{"formula": "Si vacancy with added 3 H near the interface of SiO2 on the polar faces of 4H-SiC", "case": "0.7 Å from the SiO2/4H-SiC(0001) Si-face interface (interface 1), on the 4H-SiC side", "xc": "HSE06", "remark": "one site in one model; this method missed its lab check", "0/-1 CTL referenced to the 4H-SiC VBM [eV]": 1.62}